{"compound": "amorphous InGaZnO4 of low density (5.53 g/cm³)", "system": "In atom (neighbours O at 2.13, 2.13, 2.16 and 2.20 Å; nearest metal Zn at 2.82 Å; 3.67 Å from the defect) with the most spin in its sphere at an O vacancy holding one H (charge 0; as H on metal; the missing O was bonded to 1 In, 2 Ga and 1 Zn; nearest metals Ga at 1.8 Å, In at 2.5 Å, Ga at 2.6 Å, Zn at 2.6 Å and Zn at 3.3 Å)", "method": "HSE06 on r²SCAN geometries", "remark": "a learned potential made the glass; it may ionize in a larger cell; this form is never the stable one in HSE06", "l = 0 component of the spin population in the atom's PAW augmentation sphere [electrons]": 0.173, "p-orbital spin population in the atom's PAW sphere [electrons]": 0.099, "d spin density integrated over the atom's PAW sphere [electrons]": 0.005}
{"compound": "amorphous In-Zn oxide (In:Zn = 1:2)", "system": "Zn atom (neighbours O at 1.88, 1.92 and 1.92 Å; nearest metal Zn at 3.05 Å; 2.42 Å from the defect) at an O vacancy (charge +1; the missing O was bonded to 1 In and 3 Zn; nearest metals In at 2.2 Å, Zn at 2.4 Å, Zn at 2.5 Å, Zn at 2.6 Å and Zn at 3.3 Å)", "method": "LAK on r²SCAN geometries", "remark": "a learned potential made the glass; the structure isn't a minimum in HSE06; it may ionize in a larger cell; this form is never the stable one in HSE06", "l = 0 component of the spin population in the atom's PAW augmentation sphere [electrons]": 0.001, "p-orbital spin population in the atom's PAW sphere [electrons]": 0.007, "d spin density integrated over the atom's PAW sphere [electrons]": 0.011}
{"compound": "amorphous oxide with a metal composition of In:Ga:Zn = 1:2:1", "system": "In atom (neighbours O at 2.09, 2.11, 2.18, 2.21 and 2.23 Å; nearest metal Ga at 2.88 Å; 2.44 Å from the defect) at an O vacancy (charge +1; the missing O was bonded to 3 In and 1 Ga; nearest metals In at 2.4 Å, In at 2.4 Å, In at 2.6 Å, Ga at 2.9 Å and Zn at 3.1 Å)", "method": "LAK on r²SCAN geometries", "remark": "a learned potential made the glass; it may ionize in a larger cell; this form is never the stable one in HSE06", "l = 0 component of the spin population in the atom's PAW augmentation sphere [electrons]": 0.018, "p-orbital spin population in the atom's PAW sphere [electrons]": 0.005, "d spin density integrated over the atom's PAW sphere [electrons]": 0.002}
{"compound": "amorphous oxide with a metal composition of In:Ga:Zn = 2:1:3", "system": "O atom (neighbours Zn at 1.99 Å (which has 4 O), In at 2.17 Å (5 O), In at 2.17 Å (6 O), In at 2.22 Å (4 O); 2.69 Å from the defect) at an O vacancy holding one H (charge 0; as H on metal; the missing O was bonded to 3 In and 1 Zn; nearest metals In at 2.0 Å, In at 2.1 Å, Zn at 2.4 Å, Zn at 3.2 Å and Zn at 3.2 Å)", "method": "HSE06 on r²SCAN geometries", "remark": "a learned potential made the glass; it may ionize in a larger cell; this form is never the stable one in HSE06", "l = 0 component of the spin population in the atom's PAW augmentation sphere [electrons]": 0.012, "p-orbital spin population in the atom's PAW sphere [electrons]": 0.060}
{"compound": "amorphous ternary oxide containing indium and gallium in a mole ratio of 1 to 2", "system": "H atom (neighbours Ga at 1.63 Å (which has 3 O), In at 2.06 Å (5 O); nearest O at 2.64 and 2.65 Å) at an O vacancy holding one H (charge 0; as H on metal; the missing O was bonded to 2 In and 1 Ga; nearest metals Ga at 1.8 Å, In at 2.2 Å, In at 2.3 Å, Ga at 3.0 Å and Ga at 3.4 Å)", "method": "DFT (r2SCAN)", "remark": "a learned potential made the glass; this form is never the stable one in HSE06", "l = 0 component of the spin population in the atom's PAW augmentation sphere [electrons]": 0.015}
{"compound": "amorphous ternary oxide containing gallium and zinc in a mole ratio of 1 to 5", "system": "Zn atom (neighbours O at 1.95, 1.98, 2.03 and 2.13 Å; nearest metal Zn at 2.87 Å; 3.05 Å from the defect) at an O vacancy (charge +1; the missing O was bonded to 4 Zn; nearest metals Zn at 1.8 Å, Zn at 2.3 Å, Zn at 2.5 Å, Zn at 2.7 Å and Zn at 3.1 Å)", "method": "HSE06 on r²SCAN geometries", "remark": "a learned potential made the glass; it may ionize in a larger cell; this form is never the stable one in HSE06", "l = 0 component of the spin population in the atom's PAW augmentation sphere [electrons]": 0.007, "p-orbital spin population in the atom's PAW sphere [electrons]": 0.006, "d spin density integrated over the atom's PAW sphere [electrons]": 0.004}
{"compound": "amorphous In-Zn oxide (In:Zn = 1:1)", "system": "In atom (neighbours O at 2.08, 2.11, 2.16, 2.21, 2.23 and 2.51 Å; nearest metal Zn at 3.00 Å; 3.27 Å from the defect) at interstitial H (charge 0; as H on metal; nearest metals Zn at 1.8 Å, Zn at 1.8 Å, In at 2.9 Å, In at 3.0 Å and Zn at 3.2 Å)", "method": "DFT (r2SCAN)", "remark": "a learned potential made the glass; the structure isn't a minimum in HSE06; this form is never the stable one in HSE06", "l = 0 component of the spin population in the atom's PAW augmentation sphere [electrons]": -0.001, "p-orbital spin population in the atom's PAW sphere [electrons]": -0.002, "d spin density integrated over the atom's PAW sphere [electrons]": 0.000}
{"compound": "amorphous In-Ga oxide (In:Ga = 1:5)", "system": "O atom (neighbours Ga at 1.89 Å (which has 4 O), Ga at 2.02 Å (4 O), Ga at 2.10 Å (6 O), In at 2.26 Å (5 O); 2.62 Å from the defect) at an O vacancy (charge +1; the missing O was bonded to 1 In and 2 Ga; nearest metals Ga at 1.9 Å, In at 2.2 Å, Ga at 2.4 Å, Ga at 3.4 Å and Ga at 3.7 Å)", "method": "HSE06 on r²SCAN geometries", "remark": "a learned potential made the glass; this form is never the stable one in HSE06", "l = 0 component of the spin population in the atom's PAW augmentation sphere [electrons]": 0.013, "p-orbital spin population in the atom's PAW sphere [electrons]": 0.075}
{"compound": "amorphous ternary oxide containing gallium and zinc in a mole ratio of 1 to 2", "system": "O atom (neighbours Ga at 1.86 Å (which has 4 O), Zn at 1.96 Å (4 O), Zn at 1.97 Å (4 O), Zn at 2.49 Å (5 O); 2.42 Å from the defect) at an O vacancy (charge +1; the missing O was bonded to 2 Ga and 1 Zn; nearest metals Zn at 1.8 Å, Ga at 1.9 Å, Ga at 2.3 Å, Zn at 2.8 Å and Ga at 3.4 Å)", "method": "HSE06 on r²SCAN geometries", "remark": "a learned potential made the glass; it may ionize in a larger cell; this form is never the stable one in HSE06", "l = 0 component of the spin population in the atom's PAW augmentation sphere [electrons]": 0.012, "p-orbital spin population in the atom's PAW sphere [electrons]": 0.084}
{"compound": "amorphous ternary oxide containing indium and gallium in a mole ratio of 3 to 1", "system": "In atom (neighbours O at 2.02, 2.10, 2.16, 2.21 and 2.28 Å; nearest metal In at 2.97 Å; 4.62 Å from the defect) at an O vacancy (charge +1; the missing O was bonded to 2 In and 1 Ga; nearest metals Ga at 1.8 Å, In at 2.5 Å, In at 2.6 Å, Ga at 2.9 Å and In at 3.6 Å)", "method": "DFT (r2SCAN)", "remark": "a learned potential made the glass; it may ionize in a larger cell; this form is never the stable one in HSE06", "l = 0 component of the spin population in the atom's PAW augmentation sphere [electrons]": 0.003, "p-orbital spin population in the atom's PAW sphere [electrons]": 0.000, "d spin density integrated over the atom's PAW sphere [electrons]": 0.000}
{"compound": "amorphous oxide with a metal composition of In:Ga:Zn = 1:3:6", "system": "O atom (neighbours Ga at 1.85 Å (which has 4 O), Zn at 1.89 Å (3 O), Zn at 1.99 Å (4 O); 3.27 Å from the defect) at an O vacancy (charge +1; the missing O was bonded to 4 Zn; nearest metals Zn at 1.9 Å, Zn at 2.0 Å, Zn at 2.8 Å, Zn at 2.9 Å and Zn at 3.2 Å)", "method": "LAK on r²SCAN geometries", "remark": "a learned potential made the glass; this form is never the stable one in HSE06", "l = 0 component of the spin population in the atom's PAW augmentation sphere [electrons]": 0.004, "p-orbital spin population in the atom's PAW sphere [electrons]": 0.033}
{"compound": "amorphous ternary oxide containing indium and gallium in a mole ratio of 1 to 1", "system": "H atom (neighbours Ga at 1.98 Å (which has 3 O); nearest O at 2.51 and 2.60 Å; H at 0.843 Å) at an O vacancy holding two H (charge +1; as H2; the missing O was bonded to 3 Ga; nearest metals Ga at 1.8 Å, Ga at 2.2 Å, Ga at 2.3 Å, Ga at 3.3 Å and In at 3.4 Å)", "method": "HSE06 on r²SCAN geometries", "remark": "a learned potential made the glass; it may ionize in a larger cell; this form is never the stable one in HSE06", "l = 0 component of the spin population in the atom's PAW augmentation sphere [electrons]": 0.014}